1. spinel Hf$_3$N$_4$: DFT-r2SCAN heat of formation -1.86 eV atom⁻¹
2. hexagonal Co$_3$YB$_2$ (space group P6/mmm, no. 191), on the lattice of ScCo3B2: WC electronic density of states near the Fermi level (within about 0.2 eV) 0.523 states/eV per atom, largest single-site spin moment (m$_{max}$) 0.000 μ_B